Calculated properties

cesium barium antimonide CsBaSb [Pnma], (001) face | DFT-r2SCAN | surface energy γ 0.3 J m⁻²
(100) Be₃GeSiON₄ surface [Imm2] | DFT-r2SCAN | surface energy γ 2.6 J m⁻²
trifluorosulfonium tetrafluoroborate ((SF₃)(BF₄)) [I23], (301) face | r2SCAN+rVV10 | surface energy γ 0.0 J m⁻²
lithium indium silicide LiInSi [P6₃mc], (112̄0) face | r2SCAN+rVV10 | surface energy γ 0.9 J m⁻²